DFT results

1. Ag$_5$CuSn$_2$ (space group Pmm2): DFT-PBEsol longest distance from Ag to its first shell of neighbours 3.009 Å
2. Ag$_3$Cu$_3$SnSb (space group Pmm2), (001)-plane biaxial strain: +2%: DFT-PBEsol longest distance from Ag to its first shell of neighbours 3.003 Å, strain normal to the (001) plane -2.575 %
3. CoAgCu$_3$ (space group Imm2), uniaxially strained by -1% along [010]: DFT-PBE longest distance from Ag to its first shell of neighbours 2.752 Å, mean transverse strain 0.463 %
4. AgCuS (space group Cmcm): DFT-PBE longest distance from Ag to its first shell of neighbours 2.440 Å